CCSD(T)//ωB97X-D3(BJ) predicts that gaseous InMe3(C2H4) (name: (ethylene)trimethylindium) (remark: not checked against measurements) has a vertical ionisation energy (VIE) of 8.77 eV, an adiabatic IP of 7.77 eV, an adiabatic EA of 0.33 eV and an anion vertical electron detachment energy (VEDE) of 1.56 eV.
ωB97M-V//ωB97X-D3(BJ) gives gaseous SiCl2(OSiH3) (name: dichloro(siloxo)silicon) (remark: not checked against measurements) a vertical ionisation energy (VIE) of 8.72 eV, an adiabatic IP of 7.17 eV, an electron affinity at the fixed neutral geometry of 1.64 eV, an adiabatic EA of 2.80 eV and an anion vertical electron detachment energy (VEDE) of 3.75 eV.
PBE0-D3(BJ)//ωB97X-D3(BJ) predicts that gaseous BH2(NMe3) (name: dihydrido(trimethylamine)boron) (remark: not checked against measurements) has a vertical ionisation energy (VIE) of 5.81 eV and an adiabatic IP of 5.25 eV.
ωB97M-V//ωB97X-D3(BJ) predicts that gaseous HfCp2(OMe) (name: bis(cyclopentadienyl)(methoxo)hafnium) (remark: not checked against measurements) has a vertical ionisation energy (VIE) of 5.46 eV and an adiabatic IP of 5.39 eV.
r2SCAN-D4//ωB97X-D3(BJ) gives gaseous RhCp(C2H4) (name: (cyclopentadienyl)(ethylene)rhodium) (remark: not checked against measurements) a vertical ionisation energy (VIE) of 6.81 eV, an adiabatic IP of 6.57 eV, an electron affinity at the fixed neutral geometry of 0.66 eV, an adiabatic EA of 1.06 eV and an anion vertical electron detachment energy (VEDE) of 1.39 eV.
CCSD(T)//ωB97X-D3(BJ) gives gaseous NbO2Cl (name: chlorodioxoniobium) (remark: not checked against measurements) a vertical ionisation energy (VIE) of 11.22 eV, an adiabatic IP of 10.83 eV, an electron affinity at the fixed neutral geometry of 2.22 eV, an adiabatic EA of 2.44 eV and an anion vertical electron detachment energy (VEDE) of 2.52 eV.
B2GP-PLYP-D3(BJ)//ωB97X-D3(BJ) gives gaseous SiEtF (name: ethylfluorosilicon) (remark: not checked against measurements) a vertical ionisation energy (VIE) of 8.76 eV, an adiabatic IP of 8.43 eV, an electron affinity at the fixed neutral geometry of 0.27 eV and an anion vertical electron detachment energy (VEDE) of 0.54 eV.
PBE0-D3(BJ)//ωB97X-D3(BJ) predicts that gaseous Mo(NtBu)F2 (name: (tert-butylimido)difluoromolybdenum) (remark: not checked against measurements) has a vertical ionisation energy (VIE) of 8.38 eV, an adiabatic IP of 7.84 eV, an electron affinity at the fixed neutral geometry of 1.01 eV, an adiabatic EA of 1.09 eV and an anion vertical electron detachment energy (VEDE) of 1.15 eV.
CCSD(T)//ωB97X-D3(BJ) gives gaseous CHF2CHF2 (name: 1,1,2,2-tetrafluoroethane) a vertical ionisation energy (VIE) of 13.09 eV and an adiabatic IP of 11.69 eV.
CCSD(T)//ωB97X-D3(BJ) predicts that gaseous Si(allyl)H3 (name: (allyl)silane) (remark: not checked against measurements) has a vertical ionisation energy (VIE) of 9.60 eV and an adiabatic IP of 8.96 eV.
ωB97M-V//ωB97X-D3(BJ) predicts that gaseous Ca(allyl) (name: (allyl)calcium) (remark: not checked against measurements) has a vertical ionisation energy (VIE) of 5.21 eV, an adiabatic IP of 5.15 eV, an electron affinity at the fixed neutral geometry of 0.74 eV, an adiabatic EA of 0.84 eV and an anion vertical electron detachment energy (VEDE) of 0.86 eV.
CCSD(T)//ωB97X-D3(BJ) predicts that gaseous SnMe(OMe) (name: methoxo(methyl)tin) (remark: not checked against measurements) has a vertical ionisation energy (VIE) of 8.44 eV, an adiabatic IP of 8.14 eV, an electron affinity at the fixed neutral geometry of 0.53 eV, an adiabatic EA of 0.68 eV and an anion vertical electron detachment energy (VEDE) of 0.87 eV.
PBE0-D3(BJ)//ωB97X-D3(BJ) predicts that gaseous Co(CO)(NO)(SMe2) (name: carbonyl(dimethyl sulfide)(nitrosyl)cobalt) (remark: not checked against measurements) has a vertical ionisation energy (VIE) of 6.83 eV, an adiabatic IP of 6.61 eV and an adiabatic EA of 0.63 eV.
B2GP-PLYP-D3(BJ)//ωB97X-D3(BJ) gives gaseous ReO2Cl3 (name: trichlorodioxorhenium) (remark: not checked against measurements; spin-contaminated) a vertical ionisation energy (VIE) of 11.31 eV.
PBE0-D3(BJ)//ωB97X-D3(BJ) predicts that gaseous Ru(C6H6)(chd) (name: (benzene)(1,3-cyclohexadiene)ruthenium) (remark: not checked against measurements) has a vertical ionisation energy (VIE) of 6.75 eV and an adiabatic IP of 6.19 eV.
PBE0-D3(BJ)//ωB97X-D3(BJ) predicts that gaseous AlMe2(iBu) (name: isobutyldimethylaluminium) has a vertical ionisation energy (VIE) of 8.84 eV and an adiabatic IP of 8.02 eV.
r2SCAN-D4//ωB97X-D3(BJ) predicts that gaseous BaO (name: barium monoxide) (remark: not checked against measurements) has a vertical ionisation energy (VIE) of 6.81 eV, an adiabatic IP of 6.64 eV, an electron affinity at the fixed neutral geometry of 0.35 eV, an adiabatic EA of 0.40 eV and an anion vertical electron detachment energy (VEDE) of 0.40 eV.
ωB97M-V//ωB97X-D3(BJ) predicts that gaseous GaFCl (name: chlorofluorogallium) (remark: not checked against measurements) has a vertical ionisation energy (VIE) of 9.82 eV, an adiabatic IP of 8.63 eV, an electron affinity at the fixed neutral geometry of 2.44 eV, an adiabatic EA of 3.04 eV and an anion vertical electron detachment energy (VEDE) of 3.56 eV.
r2SCAN-D4//ωB97X-D3(BJ) predicts that gaseous Mo(C2H4)(CO)3 (name: tricarbonyl(ethylene)molybdenum) (remark: not checked against measurements) has a vertical ionisation energy (VIE) of 7.91 eV, an adiabatic IP of 7.75 eV, an electron affinity at the fixed neutral geometry of 1.38 eV, an adiabatic EA of 1.71 eV and an anion vertical electron detachment energy (VEDE) of 1.96 eV.
PBE0-D3(BJ)//ωB97X-D3(BJ) predicts that gaseous Mo(iPrCp)2H2 (name: dihydridobis(isopropylcyclopentadienyl)molybdenum) (remark: not checked against measurements) has a vertical ionisation energy (VIE) of 6.01 eV and an adiabatic IP of 5.85 eV.
ωB97M-V//ωB97X-D3(BJ) predicts that gaseous SbI (name: antimony monoiodide) (remark: not checked against measurements) has a vertical ionisation energy (VIE) of 8.05 eV, an adiabatic IP of 8.02 eV and an adiabatic EA of 1.71 eV.
B2GP-PLYP-D3(BJ)//ωB97X-D3(BJ) predicts that gaseous WH2Cl4 (name: tetrachlorodihydridotungsten) (remark: not checked against measurements) has a vertical ionisation energy (VIE) of 10.12 eV, an adiabatic IE with rearrangement upon ionization of 7.57 eV, an electron affinity at the fixed neutral geometry of 2.88 eV, an adiabatic EA of 3.24 eV and an anion vertical electron detachment energy (VEDE) of 3.53 eV.
B2GP-PLYP-D3(BJ)//ωB97X-D3(BJ) gives gaseous MoCl5(SH) (name: pentachloro(sulfanyl)molybdenum) (remark: not checked against measurements) a vertical ionisation energy (VIE) of 10.15 eV, an adiabatic IE with rearrangement upon ionization of 8.26 eV, an electron affinity at the fixed neutral geometry of 3.73 eV, an adiabatic EA of 4.19 eV and an anion vertical electron detachment energy (VEDE) of 4.25 eV.
ωB97M-V//ωB97X-D3(BJ) gives gaseous P(O)H (name: hydridooxophosphorus) (remark: not checked against measurements) a vertical ionisation energy (VIE) of 10.35 eV, an adiabatic IP of 10.30 eV, an electron affinity at the fixed neutral geometry of 0.86 eV, an adiabatic EA of 1.00 eV and an anion vertical electron detachment energy (VEDE) of 1.09 eV.